First-principles data

We ran r2SCAN+U on Mg₂CrWO₆ (P1, No. 1) and found that its dE_g/dP is 1.8 meV/GPa, its theoretical band-gap deformation potential dE_g/d ln V is -0.35 eV, its theoretical aV (lowest direct gap) is -0.37 eV, its logarithmic volume derivative of the magnetic moment is 0.23 and its bulk modulus of elasticity is 195 GPa.
We ran DFT-r2SCAN on BiMgVO5 (P21/c) and found that its dE_g/dP is 1.2 meV/GPa, its theoretical band-gap deformation potential dE_g/d ln V is -0.09 eV, its theoretical aV (lowest direct gap) is 0.13 eV and its bulk modulus of elasticity is 77.6 GPa.
We ran r2SCAN+rVV10 on C24H36F3NO2 (P1) and found that its dE_g/dP is -32.6 meV/GPa, its theoretical band-gap deformation potential dE_g/d ln V is 0.35 eV, its theoretical aV (lowest direct gap) is 0.27 eV and its bulk modulus of elasticity is 10.9 GPa.
We ran r2SCAN+U on BaV₄O₉ (P2/c, No. 13) and found that its dE_g/dP is -12.8 meV/GPa, its theoretical band-gap deformation potential dE_g/d ln V is 1.00 eV, its theoretical aV (lowest direct gap) is 1.00 eV, its logarithmic volume derivative of the magnetic moment is 0.17 and its bulk modulus of elasticity is 78.1 GPa.
We ran r2SCAN+rVV10 on WSe₂ (P-6m2, No. 187) and found that its dE_g/dP is -96.8 meV/GPa, its theoretical band-gap deformation potential dE_g/d ln V is 3.43 eV, its theoretical aV (lowest direct gap) is -0.36 eV and its bulk modulus of elasticity is 35.4 GPa. As measured, WSe2 (P63/mmc) has a bulk modulus of 72 GPa.
When RbLi₆BiO₆ (R-3m, No. 166) is calculated with DFT-r2SCAN, the dE_g/dP is 57.6 meV/GPa, the theoretical band-gap deformation potential dE_g/d ln V is -5.14 eV, the theoretical aV (lowest direct gap) is -5.14 eV and the bulk modulus of elasticity is 89.2 GPa.
We ran r2SCAN+rVV10 on C₁₄H₁₆N₈O₄Pt (P-1, No. 2) and found that its dE_g/dP is -32.1 meV/GPa, its theoretical band-gap deformation potential dE_g/d ln V is 0.41 eV, its theoretical aV (lowest direct gap) is 0.41 eV and its bulk modulus of elasticity is 12.9 GPa.
We ran DFT-r2SCAN on YAg₂InO₄ (P-3m1, No. 164) and found that its dE_g/dP is 24.0 meV/GPa, its theoretical band-gap deformation potential dE_g/d ln V is -2.78 eV, its theoretical aV (lowest direct gap) is -4.76 eV and its bulk modulus of elasticity is 116 GPa.